{"compound": "AlBi₂Tl", "space_group": "P4/mmm", "method": "PBEsol", "density of states within about 0.2 eV of the Fermi level [states/eV per atom]": 0.534}
{"compound": "S₆SnTaTi", "space_group": "P3m1", "system": "at 4 GPa", "method": "PBE", "density of states within about 0.2 eV of the Fermi level [states/eV per atom]": 0.260}